Calculated properties

B19 NbPt was studied in LDA, where its density of states within about 0.2 eV of the Fermi level equals 0.826 states/eV per atom and its mean Fermi velocity equals 4.181 10⁵ m/s. Within HSE12s, nickel phosphorus triselenide (C2/m) ((001)-plane biaxial strain: +1.2%) (remark: not the ground state) is found to have a largest spin moment on one atom of 1.639 μB.